Calculated properties

Compound & System & Theory & Remark & Mean ICOHP of the intact back bonds to Zn before the modification (surface O bonded to 1 H of the added atoms) [eV] & Mean ICOHP of the intact back bonds to Zn after the modification (surface O bonded to 1 H of the added atoms) [eV] \\
\hline
initially bare wurtzite ZnO(10-10), after adsorbing 3.0 HBr per nm² & 1.34 nm² cell & r2SCAN+rVV10 & from a provisional projection & -2.56 & -1.61 \\